Computed values

At the HSE06+D3 level, InSbSe [Pnma, No. 62] (remark: relaxed again to a volume 9% smaller than its try's, with a line 72% as strong at 153 cm⁻¹) shows an ω of the strongest Raman mode in HSE06 of 185 cm^-1. According to HSE06, calcium orthoborate [Pnnm, No. 58] has a theoretical bandgap of 6.20 eV. According to r2SCAN, V2GeC MAX phase has a bulk modulus K of 196 GPa. Experimentally, it has a bulk modulus of 165 GPa (MAX phase). At the r2SCAN level, CsZnAuSe2 [Cmme, No. 67] shows an a-axis lattice thermal conductivity at room temperature (r2SCAN, phonon BTE) of 0.90 W m-1 K-1, a lattice thermal conductivity along the b axis at room temperature (BTE, r2SCAN) of 0.35 W m-1 K-1, a lattice thermal conductivity κL in the c direction at room temperature from the phonon BTE with the r2SCAN functional of 0.92 W m-1 K-1, a Λ at κ_cum/κL = 0.5 (r2SCAN phonon BTE, 300 K) of 8.2 nm, a κL (avg., isotopically pure, 300 K, r2SCAN-BTE) of 0.73 W m-1 K-1 and a τ_4ph⁻¹/τ_tot⁻¹ for heat-carrying modes (r2SCAN-BTE, T = 300 K) of 20.0 %. According to r2SCAN, the (4 0 -1) surface plane of Cr3Rh7 [C2/m, No. 12] has a work function Φ of 4.48 eV. According to r²SCAN+U, Na2Ni3(PO4)2(OH)2 [C2/m, No. 12] has a modulus of rigidity (G) of 44 GPa and an E-modulus of 115 GPa. At the r2SCAN level, AgGaAl4S8 [P-42m, No. 111] shows a mean atomic volume of 21.7 Å^3/atom. At the r2SCAN level, cubic titanium carbide shows a theoretical bandgap of 0.00 eV. According to r2SCAN, EuGe2-type calcium disilicide has a r2SCAN electron-phonon resistivity at room temperature in the lowest-resistivity direction, including any SOC correction of 20.43 μΩ·cm. At the r2SCAN level, L10 MnGa (wavelength: 633, thickness: 10) shows a volume-normalized absorption cross-section of a small spherical particle in water, averaged over λ = 400–700 nm of 16.6 μm² per μm³, a volume-normalized absorption cross-section of a small spherical particle in water, averaged over λ = 700–1350 nm of 7.3 μm² per μm³ and a mean imaginary relative permittivity ε″ due to interband transitions in the 800–2500 nm range of 15.3. According to r²SCAN, for the best-conducting or the mean polarisation, molybdenum mononitride [P63/mmc, No. 194] (remark: above a zero of ε1 at 2.66 eV that is too damped to count) has a lowest plasmon energy (best-conducting or mean polarization) of 15.36 eV. According to r2SCAN, C40 niobium disilicide has a ρ(300 K) for 8 nm × 8 nm wire (r2SCAN, SOC-corrected where applicable) of 34.0 μΩ·cm, an electron transport relaxation time τtr at room temperature (Drude model, r2SCAN, incl. any SOC correction) of 13.2 fs, a phonon-limited resistivity at 77 K from the Ziman formula (r2SCAN, including any spin-orbit correction) of 2.49 μΩ·cm, a Drude plasma frequency from r2SCAN, SOC-corrected where applicable of 3.47 eV, a d ln ρe-ph/dT at room temperature (r2SCAN, SOC-corrected where applicable) of 0.411 % per K and a ratio of the largest to the smallest principal resistivity of 1.86. According to HSE06, Cu3ScS3 [R-3, No. 148] has a theoretical minimum direct energy gap of 2.20 eV. As measured, Cu3ScS3 (trigonal, P-3) has a band gap of 1.86 eV (thermal gap from conductivity). According to r2SCAN, Co7Ni2 [P-31m, No. 162] has a degree of cancellation of the positive thermal expansivity contribution by negative-γ phonon modes at room temperature (r2SCAN meta-GGA) of 0.00 %, a fully quasi-harmonic mean linear thermal expansivity at room temperature computed with r2SCAN of 11.8 ppm/K and an absolute deviation of the average CLTE at room temperature from 21 × 10⁻⁶/K, calculated with r²SCAN of 9.9 ppm/K. At the r2SCAN level, Mg2ZrSn [Fm-3m, No. 225] shows a crystallographic density Dx of 4.89 g/cm^3, a formation energy with respect to competing phases of 499 meV/atom, a cohesive energy of 2.91 eV per atom and a DOS(EF) of 0.92 per eV per atom. At the r2SCAN level, the (0 0 1) surface plane of thallium(I) borohydride [P42/nmc, No. 137] shows an ionization potential (IP) of 6.23 eV.